Simulation summary

formula & system & method & remark & result \\
\hline
bare monoclinic ZrO2(001) & ordered monolayer of the carboxylic acid C7H6O2 (R-COOH → RCOO* + H*, R = phenyl, H* on a surface anion), 2.48 molecules per nm², 2 per cell & rev-vdW-DF2 & includes a rearrangement of the surface & avg. no. of bonds to substrate 2 per molecule; average O(molecule)–Zr(surface) bond distance 2.21 Å \\
bare rutile SnO₂(110) & ordered monolayer of the carboxylic acid C7H6O2 (R-COOH → RCOO* + H*, R = phenyl, H* on a surface anion), grafting density 3.11 molecules/nm², 2 per simulation cell & rev-vdW-DF2 & sensitive to the slab's thickness & avg. no. of bonds to substrate 1.5 per molecule; average O(molecule)–Sn(surface) bond distance 2.15 Å \\
clean RuAl(110) surface & ordered monolayer of the phosphonic acid C6H7O3P (R-PO(OH)2 → RPO3* + H2, R = phenyl), grafting density 3.99 molecules/nm², 2 per simulation cell & rev-vdW-DF2 & r2SCAN+rVV10's magnetism here may be an artefact & avg. no. of bonds to substrate 4 per molecule; average O(molecule)–Al(surface) bond distance 1.86 Å; average O(molecule)–Ru(surface) bond distance 2.31 Å \\
bare Ir(111) & ordered monolayer of the phosphonic acid C7H9O3P (R-PO(OH)2 → RPO3H* + ½ H2, R = benzyl), 4.49 molecules per nm², 2 per cell & rev-vdW-DF2 & - & avg. no. of bonds to substrate 2 per molecule; average O(molecule)–Ir(surface) bond distance 2.16 Å \\
bare wurtzite ZnO(10-10) & ordered monolayer of the amine C6H7N (R-NH2 → RNH2*, R = phenyl), 2.98 molecules per nm², 1 per cell & rev-vdW-DF2 & - & avg. no. of bonds to substrate 1 per molecule; d(N_mol–Zn_surf) 2.09 Å \\